Calculated properties

r2SCAN run on Ag3Ga8Ho3 (space group Immm, No. 71) finished: Ho 5d electron count per atom (filled states) = 2.2, band center ε_5d − E_F of occupied Ho states = -2.91 eV, Ag 4d electron count per atom (filled states) = 9.7, band center ε_4d − E_F of occupied Ag states = -5.70 eV, Ga 4s electron count per atom (filled states) = 1.0, band center ε_4s − E_F of occupied Ga states = -7.36 eV
r2SCAN run on Ag2GaMg6 (space group Immm, No. 71) finished: Ag 4d electron count per atom (filled states) = 9.9, band center ε_4d − E_F of occupied Ag states = -5.70 eV, Ga 4s electron count per atom (filled states) = 1.7, band center ε_4s − E_F of occupied Ga states = -6.33 eV, Ga 4p electron count per atom (filled states) = 3.6, band center ε_4p − E_F of occupied Ga states = -2.59 eV
r2SCAN run on ordered Ti2In0.5Ga2.5 (space group P4/m, No. 83) finished: Ti 3d electron count per atom (filled states) = 3.0, band center ε_3d − E_F of occupied Ti states = -1.49 eV, In 5s electron count per atom (filled states) = 1.0, band center ε_5s − E_F of occupied In states = -6.55 eV, In 5p electron count per atom (filled states) = 2.3, band center ε_5p − E_F of occupied In states = -3.41 eV
r2SCAN+rVV10 run on (H3O)SO3Cl (space group Pnma) finished: O 2p electron count per atom (filled states) = 4.8, band center ε_2p − E_VBM of occupied O states = -3.36 eV
r2SCAN run on Ca4GeN4 (space group P21/c) finished: Ge 4s electron count per atom (filled states) = 1.0, band center ε_4s − E_VBM of occupied Ge states = -9.74 eV, Ge 4p electron count per atom (filled states) = 1.3, band center ε_4p − E_VBM of occupied Ge states = -3.01 eV, N 2p electron count per atom (filled states) = 4.7, band center ε_2p − E_VBM of occupied N states = -1.33 eV
r2SCAN run on CuPt3Ta (space group C2/c, No. 15) finished: Ta 5d electron count per atom (filled states) = 3.9, band center ε_5d − E_F of occupied Ta states = -3.52 eV, Pt 5d electron count per atom (filled states) = 8.9, band center ε_5d − E_F of occupied Pt states = -3.78 eV, Cu 3d electron count per atom (filled states) = 9.7, band center ε_3d − E_F of occupied Cu states = -2.81 eV
r2SCAN+rVV10 run on C10H7F2N3O (space group P-1) finished: N 2p electron count per atom (filled states) = 3.4, band center ε_2p − E_VBM of occupied N states = -3.77 eV, F 2p electron count per atom (filled states) = 5.3, band center ε_2p − E_VBM of occupied F states = -5.66 eV
r2SCAN run on CdF4Pd (space group I4/mcm, No. 140) finished: Cd 4d electron count per atom (filled states) = 10, band center ε_4d − E_VBM of occupied Cd states = -7.30 eV, Pd 4d electron count per atom (filled states) = 8.4, band center ε_4d − E_VBM of occupied Pd states = -1.38 eV, F 2p electron count per atom (filled states) = 5.7, band center ε_2p − E_VBM of occupied F states = -4.68 eV